Computed values

crystal  space group  theory  result
CsCuCl2  Pa-3  r2SCAN+rVV10  net spin moment 0.0 μB/atom
Rb2NiP2  Cmcm  r2SCAN meta-GGA  mean atomic volume 27 Å^3/atom
CsKAgSb  P21/m  r2SCAN+rVV10  volumetric mass density 4.53 g/cm³; energy relative to the most stable decomposition products -3 meV atom⁻¹; cohesion energy 2.41 eV atom⁻¹
CSCl6  P-1, No. 2  r2SCAN+D4  volumetric mass density 2.18 g/cm³; energy relative to the most stable decomposition products 102 meV atom⁻¹